{"formula": "wurtzite BeO", "sg": "#186", "case": "chromium interstitial (Cr_i)", "xc": "DFT (r2SCAN)", "remark": "the guest may have taken a host atom's site; this charge state isn't settled", "r_min(Cr–O), charge state q = -1 [Å]": 1.89}